Computed values

C9 Mg9 Se1 Te2 [P-62m]; SevenNet-l3i5 (machine-learned potential); V/N: 15.7 Å³/atom
Hf1 U2 [P6/mmm]; rMS-RPBEl; heat of formation: 0.10 eV/atom